First-principles data

Q: What does r2SCAN-L give for tetragonal TiIr$_3$Ga$_2$ in P4/mmm, No. 123 (at a pressure of 5 GPa)?
A: The density of states within about 0.2 eV of the Fermi level is 0.368 states/eV per atom.

Q: What does SevenNet-0 (machine-learned potential) give for tetragonal Zr$_4$AuIn$_3$ in P4/mmm, No. 123?
A: The volume is 22.0 Å³ per atom.

Q: What does LDA give for monoclinic ZrTiSe$_2$S$_2$ in P2/m, No. 10?
A: The density of states within about 0.2 eV of the Fermi level is 0.112 states/eV per atom.

Task: estimate the LDA result for cubic MnPt$_2$Sn in Fm$\bar{3}$m, No. 225.
Answer: net moment 0.98 μB per atom

Q: What does rev-vdW-DF2 give for Sn2S3Se in C2/m (on the lattice of Zr2S3Se)?
A: The computed band gap is 0.42 eV.

Q: What does PBEsol give for trigonal NiPd$_2$In$_3$ in P3m1, No. 156?
A: The volume is 17.9 Å³ per atom.

Q: What does LDA give for orthorhombic NbMoCu$_3$Al$_3$ in Pmm2, No. 25 (under uniaxial strain of -2.4% in the [001] direction)?
A: The density of states within about 0.2 eV of the Fermi level is 0.587 states/eV per atom.

Q: What does r²SCAN give for tetragonal CoNi$_6$Sb in P4/mmm, No. 123 (+1% biaxial (110) strain at constant perpendicular cell length)?
A: The density of states within about 0.2 eV of the Fermi level is 0.931 states/eV per atom, the spin polarisation near the Fermi level is -64.32 %, the largest spin moment on one atom is 2.098 μB, the energy relative to the unstrained cell is 2.898 meV/atom and the mean in-plane stress, positive in tension is 4.226 GPa.

Task: estimate the r²SCAN result for orthorhombic YSc$_3$Sb$_3$Te in Immm, No. 71 (Immm ordering, 42% unlike pairs).
Answer: energy of formation -1.26 eV per atom

Task: estimate the SevenNet-0 (machine-learned potential) result for YAlCO in R-3m.
Answer: shear modulus (Hill average) 71.59 GPa, Young's modulus (Hill average) 184.7 GPa, elastic constant C11 262.0 GPa, elastic constant C12 103.8 GPa, elastic constant C13 105.5 GPa and elastic constant C33 182.5 GPa

Q: What does r²SCAN give for Pd7Pb in Fm-3m (on the lattice of Ag7Pb)?
A: The bulk modulus is 58 GPa.

Task: estimate the MACE-MPA-0 (machine-learned potential) result for rhombohedral Zr$_3$Ta$_4$C$_7$ in R3m, No. 160.
Answer: bulk modulus 329 GPa

Q: What does LDA give for Pu2InGe in P4/mmm (remark: not the ground state)?
A: The volume is 21.5 Å³ per atom.

Q: What does optB88-vdW give for rhombohedral iron(II) chloride in R$\bar{3}$m, No. 166?
A: The elastic constant C12 is 24.55 GPa, the elastic constant C13 is 15.55 GPa, the elastic constant C33 is 36.77 GPa, the elastic constant C44 is 8.65 GPa, the largest spin moment on one atom is 3.573 μB and the Poisson's ratio (Hill average) is 0.291.
Experiment gives it an ordered moment of 4.4 μB (hexagonal, for Fe, neutron diffraction).

Q: What does MACE-MPA-0 (machine-learned potential) give for triclinic AgAuGa$_2$Se$_8$ in P$\bar{1}$, No. 2?
A: The lowest optical phonon at the zone centre (negative if imaginary) is 35.51 cm⁻¹.

Q: What does vdW-DF give for HfZr3Sb2P2 in P3m1 (-0.5% biaxial strain in the (10-10) plane)?
A: The density of states within about 0.2 eV of the Fermi level is 0.257 states/eV per atom.

Task: estimate the CHGNet 0.3.0 (machine-learned potential) result for ZrFeCo4 in F-43m (-2.4% biaxial strain in the (001) plane).
Answer: energy relative to the unstrained cell 8.329 meV/atom and mean in-plane stress, positive in tension -4.467 GPa

Task: estimate the TASK result for tetragonal CdCoC$_4$N$_4$Se$_4$ in I$\bar{4}$, No. 82.
Answer: net moment 0.21 μB per atom

Task: estimate the WC result for tetragonal Sr$_4$CuAuAs$_2$ in I4mm, No. 107 (remark: doubtful).
Answer: density of states within about 0.4 eV of the Fermi level 0.275 states/eV per atom

Q: What does PET-OMat-S (machine-learned potential) give for tetragonal MgPd$_4$Zn$_4$ in I4/mmm, No. 139?
A: The bulk modulus is 115 GPa.

Q: What does HSE06 give for Cu2ZnGa2S5 in Cm (+1.2% biaxial strain in the (010) plane)?
A: The computed band gap is 1.66 eV.

Q: What does PBEsol give for hexagonal Sr$_5$Ga$_5$Sn in P$\bar{6}$m2, No. 187?
A: The volume is 26.7 Å³ per atom.

Q: What does PBEsol give for CoRuNi2 in Pmm2 (P4mm order)?
A: The density of states within about 0.4 eV of the Fermi level is 1.459 states/eV per atom, the spin polarisation near the Fermi level is -21.41 %, the largest spin moment on one atom is 1.156 μB and the energy relative to the Pmm2 order is 1.389 meV/atom.

Task: estimate the r²SCAN result for rhombohedral Sc$_3$In$_3$HfSe$_8$ in R$\bar{3}$m, No. 166.
Answer: elastic constant C33 64.85 GPa, elastic constant C44 21.14 GPa, Poisson's ratio (Hill average) 0.231, longitudinal speed of sound in a polycrystal 3.692 km/s, transverse speed of sound in a polycrystal 2.184 km/s and elastic Debye temperature 240.8 K

Q: What does HSE06 give for tetragonal Ag$_2$PdAuSn$_2$ in P4/nmm, No. 129 (remark: doubtful: it includes the strain energy of another functional's geometry)?
A: The energy of formation is -0.20 eV per atom.

Q: What does DD-r2SCANH give for C3F6 in P-1?
A: The computed band gap is 10.03 eV.

Task: estimate the HSE06 result for stannite Cu$_2$ZnSiTe$_4$ (+2.4% biaxial (001) strain at constant perpendicular cell length).
Answer: computed smallest direct gap 1.007 eV
Measurements on unstrained Cu2ZnSiTe4 (tetragonal, I-42m) find a band gap of 1.47 eV.

Task: estimate the PBEsol result for Al4NAs3 in Amm2.
Answer: volume 19.1 Å³ per atom

Task: estimate the PBEsol result for orthorhombic RhCu$_6$ in Fmmm, No. 69.
Answer: volume 11.9 Å³ per atom

Q: What does DD-r2SCANH+SOC give for monoclinic Cs$_2$KHSe$_2$O$_8$ in C2/m, No. 12?
A: The computed smallest direct gap is 8.843 eV.

Q: What does LDA give for Hf2TaNiSi4 in Pmm2 (remark: doubtful: it includes the strain energy of another functional's geometry)?
A: The energy of formation is -0.43 eV per atom.

Q: What does r²SCAN give for monoclinic Yb$_2$CN$_2$Cl$_2$ in C2/m, No. 12 (remark: 4f levels left out)?
A: The hole mass (harmonic mean over directions) is 1.482 m_e, the shear modulus (Hill average) is 29.15 GPa, the Young's modulus (Hill average) is 76.04 GPa, the Poisson's ratio (Hill average) is 0.304 and the longitudinal speed of sound in a polycrystal is 4.054 km/s.